Simulation summary

IrF6* → IrF5* + F* on Ir(211) precovered with 7.3 NH/nm², simulation cell of 1.09 nm² in the surface plane | harmonic transition-state theory on rev-vdW-DF2 (remark: this method missed its lab check on clean surfaces' barriers; includes a transfer of charge that depends on the cell, and is probably overstated; the layer rearranges into a higher form than its reference, and a lower one may exist; may be too fast, as any rise to the separated fragments isn't counted) | log10 of the forward rate constant in s⁻¹ (200 °C) 3.7 | log10 of the forward rate constant in s⁻¹ (300 °C) 5.1 | log10 of the forward rate constant in s⁻¹ (400 °C) 6.1